Relaxed structures from a DFT study of the ligand transfer Cl* + Zn(C2H5)2 → C2H5* + ZnCl(C2H5), which hands C2H5 to a top Ni atom (originally bonded to 5 Cl) on NiCl2(10-14)

They can include metastable forms and reference structures, such as a clean host or a free molecule. Learned potentials proposed many of the starting structures, and made any amorphous part.

A slab (C4Cl48H10Ni24Zn, net moment 48 μB), relaxed in r2SCAN+rVV10 with the first 18 atoms held:
87
Lattice="12.4831 0 0 -4.6805 11.5724 0 0 0 25" pbc="T T F"
Cl 9.55 1.821 6
Cl 6.689 3.749 6
Cl 3.828 5.678 6
Cl 0.968 7.607 6
Cl -1.893 9.536 6
Cl 7.73 11.464 6
Cl 4.924 1.132 6.312
Cl 2.064 3.06 6.312
Cl -0.797 4.989 6.312
Cl 8.825 6.918 6.312
Cl 5.965 8.847 6.312
Cl 3.104 10.775 6.312
Ni 7.295 1.563 6.384
Ni 4.435 3.492 6.384
Ni 1.574 5.42 6.384
Ni -1.287 7.349 6.384
Ni 8.336 9.278 6.384
Ni 5.475 11.207 6.384
Cl 2.517 0.643 8.748
Ni 4.869 1.046 8.714
Cl 7.228 1.457 8.702
Ni 1.999 2.971 8.72
Cl 4.361 3.384 8.7
Ni -0.858 4.899 8.731
Cl 1.501 5.311 8.702
Ni 8.766 6.823 8.72
Cl -1.359 7.239 8.702
Cl 3.556 8.36 8.749
Ni 5.906 8.761 8.716
Cl 8.262 9.167 8.7
Cl 0.697 10.287 8.748
Ni 3.048 10.691 8.716
Cl 5.405 11.103 8.702
Cl -0.353 2.575 8.773
Cl 9.28 4.495 8.769
Cl 6.412 6.43 8.754
Ni 2.48 0.577 11.133
Cl 4.825 0.975 11.103
Cl 1.965 2.903 11.107
Cl -0.896 4.842 11.128
Ni 6.367 6.369 11.139
Cl 8.716 6.766 11.106
Ni 3.508 8.294 11.137
Cl 5.857 8.695 11.106
Ni 0.654 10.22 11.134
Cl 3 10.62 11.105
Cl 0.13 0.159 11.154
Ni -0.397 2.506 11.172
Cl 6.86 4.033 11.161
Ni 9.233 4.429 11.168
Cl 4.005 5.956 11.169
Cl 1.151 7.879 11.164
Cl -1.702 9.804 11.161
Cl 9.75 2.119 11.279
Ni 0.086 0.053 13.462
Cl 2.445 0.483 13.55
Ni 6.778 3.945 13.473
Ni 3.934 5.862 13.486
Ni 1.085 7.782 13.485
Cl 3.446 8.219 13.548
Ni -1.763 9.701 13.478
Cl 0.6 10.137 13.547
Cl -0.371 2.391 13.57
Cl 9.12 4.413 13.558
Cl 6.296 6.301 13.555
Cl 5.61 11.298 13.731
Cl 7.324 1.711 13.761
Ni 9.687 2.052 13.757
Cl 4.537 3.678 13.889
Cl 1.684 5.6 13.886
Cl -1.164 7.518 13.877
Cl 8.469 9.443 13.88
H 10.494 3.101 15.542
Zn 8.875 0.638 15.732
H 2.648 10.284 15.661
H 4.959 9.252 16.035
C 9.827 2.41 16.058
H 8.053 3.682 16.129
C 3.321 10.638 16.448
H 10.508 1.903 16.759
C 8.759 3.207 16.815
C 4.296 9.532 16.857
H 3.769 8.625 17.172
H 2.684 10.924 17.291
H 9.206 4.005 17.416
H 8.17 2.581 17.49
H 4.93 9.839 17.693

A slab (C4Cl48H10Ni24Zn, net moment 48 μB), relaxed in r2SCAN+rVV10 with the first 18 atoms held:
87
Lattice="12.4831 0 0 -4.6805 11.5724 0 0 0 25" pbc="T T F"
Cl 9.55 1.821 6
Cl 6.689 3.749 6
Cl 3.828 5.678 6
Cl 0.968 7.607 6
Cl -1.893 9.536 6
Cl 7.73 11.464 6
Cl 4.924 1.132 6.312
Cl 2.064 3.06 6.312
Cl -0.797 4.989 6.312
Cl 8.825 6.918 6.312
Cl 5.965 8.847 6.312
Cl 3.104 10.775 6.312
Ni 7.295 1.563 6.384
Ni 4.435 3.492 6.384
Ni 1.574 5.42 6.384
Ni -1.287 7.349 6.384
Ni 8.336 9.278 6.384
Ni 5.475 11.207 6.384
Ni 4.868 1.048 8.717
Cl 7.229 1.46 8.703
Ni 1.998 2.971 8.721
Cl 4.363 3.384 8.699
Ni -0.858 4.898 8.731
Cl 1.502 5.31 8.701
Ni 8.766 6.825 8.717
Cl -1.359 7.24 8.701
Cl 3.554 8.364 8.744
Ni 5.907 8.764 8.714
Cl 8.265 9.171 8.699
Ni 3.049 10.695 8.716
Cl 5.407 11.106 8.703
Cl 2.513 0.644 8.758
Cl -0.356 2.572 8.784
Cl 9.279 4.493 8.775
Cl 6.413 6.431 8.75
Cl 0.695 10.292 8.752
Ni 2.479 0.583 11.145
Cl 4.827 0.982 11.107
Cl 1.973 2.908 11.107
Cl -0.89 4.852 11.126
Ni 6.37 6.373 11.137
Cl 8.714 6.78 11.099
Ni 3.509 8.294 11.125
Cl 5.858 8.701 11.101
Ni 0.657 10.226 11.135
Cl 3.004 10.626 11.104
Cl 0.122 0.166 11.2
Ni -0.39 2.517 11.186
Cl 6.869 4.032 11.186
Ni 9.239 4.44 11.172
Cl 4.013 5.951 11.16
Cl 1.151 7.884 11.163
Cl -1.702 9.813 11.175
Cl 9.759 2.125 11.338
Ni 0.101 0.089 13.516
Ni 6.801 3.981 13.5
Cl 9.14 4.488 13.547
Ni 3.942 5.867 13.479
Ni 1.094 7.79 13.482
Cl 3.461 8.218 13.52
Ni -1.755 9.716 13.493
Cl 0.612 10.148 13.546
Cl 2.462 0.499 13.564
Cl -0.318 2.434 13.578
Cl 6.299 6.325 13.554
Ni 9.748 2.156 13.841
Cl 7.387 1.774 13.909
Cl 4.556 3.693 13.904
Cl 1.693 5.607 13.885
Cl -1.155 7.534 13.893
Cl 8.477 9.472 13.912
Cl 5.627 11.378 13.939
H 10.656 3.375 15.507
H 2.515 9.899 15.715
Zn 8.998 0.921 15.925
C 10.013 2.699 16.067
H 8.257 3.993 16.186
H 4.085 9.369 16.291
C 3.161 9.867 16.594
H 10.717 2.198 16.749
C 8.983 3.519 16.852
C 3.423 11.27 17.134
H 2.672 9.23 17.339
H 7.161 0.175 17.422
H 9.465 4.321 17.418
H 8.415 2.914 17.564
H 4.03 11.222 18.044
